formula  functional  remark  200 °C forward rate constant, log10(k/s⁻¹)  300 °C forward rate constant, log10(k/s⁻¹)  400 °C forward rate constant, log10(k/s⁻¹)  300 °C reverse rate constant per site at unit coverages, log10(k/s⁻¹)
CCHCH$_2$CCCHCHC* → CCHCH$_2$CC* + CHCHC* on Ru(0001)  harmonic transition-state theory on rev-vdW-DF2  this method missed its lab check on barriers  1.8  3.8  5.3  4.1
reaction MoCp(CO)* → Mo(Cp)* + CO* on Mo(321)  harmonic transition-state theory on optB88-vdW//rev-vdW-DF2  the same calculation in rev-vdW-DF2 missed its lab check on barriers; the barrier may be far too high, as the path may not begin at the reactant's lowest pose  4.2  5.6  6.7  10.2